Computed values

PtSe (space group P42/m) was studied in WC (remark: doubtful: it includes the strain energy of another functional's geometry), where its formation enthalpy equals -0.10 eV per atom.

Nb substituting for Zn (site 2 of 2) in 4H-ZnS (space group P63mc) (1 in 16) was studied in r2SCAN+D3(BJ)-ATM, where its net spin magnetisation per cell equals 2.963 μB and its highest spin moment of any atom equals 1.649 μB.

A neutral Sr-on-Ca antisite (next to 4 Au, 8 Ca and 1 Sr) in SrCa2Au (space group P4mm) (32-atom cell) was studied in DFT (r2SCAN), where its density of electronic states g(E) within roughly 0.4 eV on either side of the Fermi level equals 0.819 states/eV per atom.

HfTiZr2S8 (space group C2) was studied in rev-vdW-DF2, where its median optical transition energy equals 2.671 eV and its excess enthalpy over a mechanical mixture of C2/c HfZrS4 and C2/c TiZrS4 equals 4.019 meV atom⁻¹.